The etch step (*Si)2(*SiH)Si(OH) + H2O(g) + NH3(g) → (*Si)2Si(OH)2 + *SiH2 + NH3(g) (H2O breaking the Si-Si dimer bond, with NH3 as the proton's relay) on (2×1) Si(100) with H on every dimer atom, one each (1.18 nm² cell) was studied in r2SCAN+rVV10 (remark: the saddle covers only part of the step), where its change in zero-point energy from the adsorbed state to the transition state equals 0.02 eV and its zero-point correction to the apparent activation barrier, measured from the separated reactants equals 0.21 eV.
The reaction O-H* + Ru(EtCp)(dmpd) → O-Ru(EtCp)* + Hdmpd (first ligand exchange; dmpd = 2,4-dimethylpentadienyl) on α-cristobalite SiO2(101) with single silanols (one OH per surface Si) at 4.9 per nm² (1.63 nm² cell) was studied in r2SCAN+rVV10, where its ΔE_ZPE of the intrinsic activation barrier (adsorbed state → TS) equals -0.03 eV, its ΔZPE of the transition state relative to the separated reactants equals -0.02 eV, its zero-point energy correction to the adsorption energy before reaction equals 0.00 eV and its change in zero-point energy from the separated reactants to the separated products equals -0.02 eV.
Within r2SCAN+rVV10, the reaction Al(CH3)3(g) → Al(CH3)2* + CH3* (dissociative adsorption) at the two atoms of one dimer (bare As and bare As) on clean GaAs(001) with the c(4×4)β reconstruction (the dimer is the middle one of its block, 1.28 nm² cell) is found to have a ΔE_ZPE of the intrinsic activation barrier (adsorbed state → TS) of 0.02 eV, a ΔZPE of the transition state relative to the separated reactants of 0.06 eV, a zero-point energy correction to the adsorption energy before reaction of 0.04 eV and a ZPE contribution to the overall reaction energy, from the separated reactants to the product of 0.11 eV.
The reaction PH3(g) → PH2* + H* (dissociative adsorption) at the two atoms of one dimer (bare Si and bare Si) on clean Si(001)-2x1, one subsurface Ge just under the site (2.36 nm² cell) was studied in r2SCAN+rVV10, where its ΔE_ZPE of the intrinsic activation barrier (adsorbed state → TS) equals -0.10 eV, its ΔZPE of the transition state relative to the separated reactants equals 0.00 eV, its zero-point energy correction to the adsorption energy before reaction equals 0.10 eV and its ZPE contribution to the overall reaction energy, from the separated reactants to the product equals 0.06 eV.
Within r2SCAN+rVV10, the reaction N2(g) → N2* (addition to dangling bonds; one N atom bonds to each site) at an atom of a step's edge and the lower terrace's nearest (bare Si and bare C) on 4H-SiC(000-1) with bilayer-height steps and H termination away from the reaction site (2.62 nm² cell) is found to have a ΔE_ZPE of the intrinsic activation barrier (adsorbed state → TS) of -0.04 eV, a ΔZPE of the transition state relative to the separated reactants of 0.03 eV and a ZPE contribution to the overall reaction energy, from the separated reactants to the product of 0.09 eV.
Within r2SCAN+rVV10, the reaction O-H* + O-AlCl2* → (O)2AlCl* + HCl (later ligand exchange; following O-H* + AlCl3 → O-AlCl2* + HCl; the grafted Al is bonded to one O and two OH of the surface) on (0001)-oriented α-Al2O3 with a hydroxylated surface, 15.3 bridge-bonded OH per nm² (1.37 nm² cell) (remark: the saddle covers only part of the step) is found to have a zero-point energy difference between transition state and initial state of -0.10 eV.
Within r2SCAN+rVV10, the reaction PH3(g) + CH3* → PH2* + CH4(g) (exchange with a surface group; the molecule's H atom bonds to the surface group's C atom, and the rest of the molecule stays on the surface) at a surface Al atom on otherwise unpassivated AlAs(110) surface (a neighbouring As bears H, 1.36 nm² cell) is found to have a ΔE_ZPE of the intrinsic activation barrier (adsorbed state → TS) of -0.08 eV, a ΔZPE of the transition state relative to the separated reactants of 0.00 eV, a zero-point energy correction to the adsorption energy before reaction of 0.08 eV and a change in zero-point energy from the separated reactants to the separated products of 0.06 eV.
The reaction SiCl2(g) + H* → SiHCl2* (insertion in a surface bond) at a surface Ge atom on Ge(001)-2x1:H (2.56 nm² cell) was studied in r2SCAN+rVV10, where its ΔE_ZPE of the intrinsic activation barrier (adsorbed state → TS) equals -0.02 eV, its ΔZPE of the transition state relative to the separated reactants equals -0.01 eV, its zero-point energy correction to the adsorption energy before reaction equals 0.02 eV and its ZPE contribution to the overall reaction energy, from the separated reactants to the product equals 0.08 eV.
Within r2SCAN+rVV10, the etch step (*N)3SiF + HF(g) → (*N)2SiF2 + *NH (HF breaking the Si-N back bond) on amorphous Si3N4 with 4.3 NH2 and 4.3 NH per nm² (at the Si that starts bonded to F at 1.61, N at 1.74, N at 1.74 and N at 1.75 Å, whose 1.75 Å bond breaks, 1.16 nm² cell) (remark: one patch of a glass that a learned potential made; one site of one small amorphous model; the surface is metastable, as it has a lower form) is found to have a vibrational zero-point correction to ΔE‡ with respect to the pre-reaction adsorption complex of -0.04 eV, a ZPE(TS) − ZPE(separated reactants) of 0.03 eV and a ZPE correction to the reactant adsorption energy of 0.07 eV.
Within r2SCAN+rVV10, the etch step *In + *OH + HCl(g) → *In-Cl + H2O(g) (HCl turning OH into H2O, with its Cl going to In; once the site has reacted with 1 HCl) on bare amorphous InGaZnO4 surface (1.16 nm² cell) (remark: one patch of a glass that a learned potential made; the reference surface relaxed to a lower form) is found to have a change in zero-point energy from the adsorbed state to the transition state of -0.06 eV, a zero-point correction to the apparent activation barrier, measured from the separated reactants of -0.02 eV and a zero-point correction to the adsorption energy before reaction of 0.04 eV.
Within r2SCAN+rVV10, the etch step *AuBr + *Br → AuBr2(g) (the Au is an adatom, and takes Br from the terrace) on Au(111) with its terrace covered by 3.4 Br per nm² (1.16 nm² cell) is found to have a ΔZPE‡ of 0.00 eV.
The etch step SF6(g) → F (on 2 Cu) + F (on 3 Cu) + SF4 (on 1 Cu), where the SF4 is held only through its F, with no bond from its S to the surface (SF6 breaking its S-F bond) on clean (111) surface of copper (0.88 nm² cell) was studied in r2SCAN+rVV10 (remark: a structure isn't fully relaxed), where its change in zero-point energy from the adsorbed state to the transition state equals -0.15 eV and its zero-point correction to the apparent activation barrier, measured from the separated reactants equals -0.15 eV.